Computed values

Compound & Symmetry & System & Functional & Remark & Result \\
\hline
SnTi2HfC4 & P3m1 & - & DFT-r2SCAN & - & softest optical mode frequency at q = 0 (negative if unstable) 76.50 cm^-1; average lattice thermal conductivity at 300 K 43.92 W/mK; κ_L (⊥ c, 300 K) 55.81 W/mK; mean phonon thermal conductivity κ_ph at 300 K, excluding phonon-isotope scattering 48.39 W/mK \\
AlCu2BSe4 & I-4 & - & r²SCAN+rVV10 & doubtful: it includes the strain energy of another functional's geometry & formation energy from the elements -0.5 eV atom⁻¹ \\
TiSi4C5 & I-4 & - & PET-MAD-S 1.6 (machine-learned potential) & - & elastic stiffness coefficient c44 173.3 GPa; Poisson's ratio (Voigt–Reuss–Hill average) 0.234; aggregate compressional wave velocity V_P 10.61 km s⁻¹; v_t (polycrystal) 6.250 km s⁻¹; Debye temperature from elastic wave velocities 931.7 K \\
ScMgRbCl6 & P312 & - & PET-OMAD-S (machine-learned potential) & - & elastic stiffness coefficient c44 6.82 GPa; Poisson's ratio (Voigt–Reuss–Hill average) 0.306; aggregate compressional wave velocity V_P 3.539 km s⁻¹; v_t (polycrystal) 1.870 km s⁻¹; Debye temperature from elastic wave velocities 202.1 K \\
CoRuCaAs2 & I-4m2 & - & BEEF-vdW & - & density of states N(E) averaged over approximately E_F ± 0.2 eV 0.436 states/eV per atom \\
Ag2AcBSe3S & P1 & - & DFT-r2SCAN & - & density 6.718 g/cc; nearest-neighbor distance averaged over all atoms 2.293 angstrom; a-axis length 6.099 angstrom; unit-cell parameter b 6.173 angstrom; c-axis lattice parameter 6.183 angstrom; mean nearest-neighbor distance d_NN(S) 1.908 angstrom \\
In4B2N4AsP & Cm & - & PET-OMat-S (machine-learned potential) & - & softest optical mode frequency at q = 0 (negative if unstable) 76.65 cm^-1 \\
HfZrPdZn & P4mm & - & DFT-r2SCAN & - & density of states N(E) averaged over approximately E_F ± 0.2 eV 0.835 states/eV per atom; avg. Fermi velocity v_F 3.110 10⁵ m/s; Drude plasma energy ħω_p averaged over directions 3.907 eV; bare in-plane plasma frequency ω_p,ab 3.900 eV; ħω_p,c 3.923 eV; direction-averaged ρλ 12.40 10⁻¹⁶ Ω m² \\
NiBa2SbO6 & Fm-3m & - & PET-OMAD-S (machine-learned potential) & - & bulk modulus K 143 GPa \\
FeLaF6 & Fm-3m & biaxially strained by +0.8% in the (110) plane & DFT-PBEsol & - & softest optical mode frequency at q = 0 (negative if unstable) 14.68 cm^-1 \\
ordered Sn0.625Si0.375 & Amm2 & - & r²SCAN+SOC & - & cell volume per atom 29 Å^3/atom \\
ordered Ge0.25Si0.75 & P-4m2 & biaxially strained by +1.5% in the (001) plane & sX-LDA & - & calculated band-gap energy 0.5 eV \\
Nb5Cr & Cmmm & - & DFT-HSE06 & - & density of states N(E) averaged over approximately E_F ± 0.4 eV 0.956 states/eV per atom; ω_max(Γ) of the simulation cell 258.7 cm^-1 \\
Cd4LaY & F-43m & - & rSCAN & doubtful: it includes the strain energy of another functional's geometry & formation energy from the elements -0.4 eV atom⁻¹ \\
ZnCuNiLu & R3m & - & DFT-r2SCAN & - & bulk resistivity × MFP, basal plane 7.929 10⁻¹⁶ Ω m²; ρλ along the c-axis 16.33 10⁻¹⁶ Ω m² \\
Ti3HfC2N2 & P4/mmm & - & SevenNet-0 (machine-learned potential) & - & elastic stiffness coefficient c44 115.8 GPa; Poisson's ratio (Voigt–Reuss–Hill average) 0.257; aggregate compressional wave velocity V_P 7.720 km s⁻¹; v_t (polycrystal) 4.414 km s⁻¹; Debye temperature from elastic wave velocities 665.6 K \\